{"compound": "VGe2", "space_group": "No. 139", "method": "HSE06", "θD from the mean sound velocity [K]": 536.8}
{"compound": "cubic FeBaO3", "system": "under uniaxial strain of -2.4% in the [111] direction", "method": "r2SCAN", "calculated energy band gap [eV]": 0.0}